When interstitial C at the asymmetric 70° grain boundary (10 -6 -4 1)/(8 -6 -2 -9) in hcp Ru (site ranked 1 of 94 from the most stable by a learned potential, 0.99 solute atoms per nm²) is calculated with PBEsol (remark: not checked against measurements), the solute energy relative to that at its most favourable site in bulk Ru (negative values indicate a segregation tendency) is -1.63 eV.